- alpha-MoSi2 (I4/mmm): DFT (PBE) (remark: doubtful: it includes the strain energy of another functional's geometry) heat of formation -0.49 eV atom⁻¹; vs lab value: formation enthalpy -31 kcal/mol (298 K)
- BaPtP (P213): DFT-LDA average DOS within approximately ±0.4 eV of the Fermi level 0.402 states/eV per atom
- rhombohedral Sb2Te3 (R-3m), Mg substituting for Sb, 1 in 14: rev-vdW-DF2 (remark: doubtful) substitution energy -1.28 eV
- β-nickel monoaluminide, (110) facet, 8.1-Å-thick slab: DFT (PBE) E_surf 1.71 J/m^2